r²SCAN molecular dynamics gives the recoil ejection of H2O from the surface of α-cristobalite SiO2(101) with 4.9 F per square nanometre, onto which 1.2 HF per square nanometre were added (0.2623 eV recoil of H2O as a whole along the outward surface normal, no covalent bonds to the surface, O 0.46 Å below the highest atom, 1.63 nm² cell, 0 K, single trajectory) (remark: may be off, as the trajectory didn't conserve energy well) a rise of the H2O (at 31.3 fs) of 0.52 Å, a rise of the H2O (at 62.8 fs) of 1.01 Å, a rise of the H2O (at 97.3 fs) of 1.51 Å, a rise of the H2O (at 133.3 fs) of 2.02 Å and a rise of the H2O (at 169.3 fs) of 2.51 Å.
PBEsol ΔSCF on r²SCAN geometries gives La_Hf-Ta_Hf in m-hafnium dioxide (charge 0, atom: Ta with 7 O at 1.93 to 2.24 Å, part of the defect) (remark: such values missed their lab check, which had only other elements; the frozen core may make Ta's shifts 10 to 20% too large) a core-level Ta 4f binding-energy shift (relative to Ta on Hf's site at charge +1) of -0.36 eV.